trigonal DyK3O8V2 (P-3m1, trigonal)
functional: r2SCAN
electron effective mass in the ab plane: 1.4 m_e
effective electron mass in the c direction: 3.6 m_e

tetragonal F7Fr3Ni2 (I4/mmm, tetragonal)
functional: r2SCAN+U
n-type DOS effective mass: 8.7 m_e
CB effective density of states at 300 K: 6.4e+20 cm⁻³
ΔE to next CB (same spin): 0.00 eV
hole effective mass mp*: 3.9 m_e
effective hole mass for density of states calculations: 6.8 m_e
effective density of states at the valence band edge at 300 K: 4.4e+20 cm⁻³